Calculated properties

orthorhombic Ba2AuIn5 in Cmcm by anisotropic Eliashberg theory in r2SCAN → r2SCAN superconducting critical temperature from the anisotropic Eliashberg equations 0.2 K
tetragonal Nb4CoGe in P4/mcc by PBEsol → magnetic moment per atom 0.00 μ_B/atom